Calculated properties

According to PET-MAD-S 1.6 (machine-learned potential), BAlPSb (#160) has a G_H of 56.18 GPa, a Young's modulus (Voigt–Reuss–Hill average) of 138.1 GPa, an elastic modulus C11 of 170.4 GPa, an elastic modulus C12 of 45.47 GPa, an elastic modulus C13 of 34.43 GPa and an elastic modulus C33 of 195.2 GPa.

At the optB88-vdW level, W2Ti4C5Si (P3m1) (on the lattice of W2Mo4C5Si) shows a DOS within ~0.4 eV of E_F of 0.539 states/eV per atom.

At the hybrid DFT (HSE06) level, MgCd₃S₃Te (#160) shows a volume of 27.1 Å3/atom.

At the DFT-PBEsol level, ordered Ga₀.₈₇₅Al₀.₁₂₅ (#225) shows a DOS within ~0.2 eV of E_F of 0.398 states/eV per atom.

According to DFT-PBEsol, V2PtSi2 (Immm) has a volume of 13.6 Å3/atom.

According to DFT (r2SCAN), PbBaBO₃Br (#143) has a lowest optical phonon frequency at Γ (imaginary shown as negative) of 52.27 cm-1, a mean clamped-ion dielectric constant of 3.138, a polarization-averaged long-wavelength refractive index of 1.771 and an optical anisotropy Δn (n_e − n_o) of -0.025.

At the DFT (r2SCAN) level, magnesium carbodiimide (#166) (strained +0.75% in shear between [112̄0] and [11̄00]) shows a low-frequency dielectric constant of 8.1.

At the MACE-MPA-0 (machine-learned potential) level, Pt₅PdCo₂ (#139) (-1.2% [001] uniaxial strain) shows a lowest optical phonon frequency at Γ (imaginary shown as negative) of 50.36 cm-1.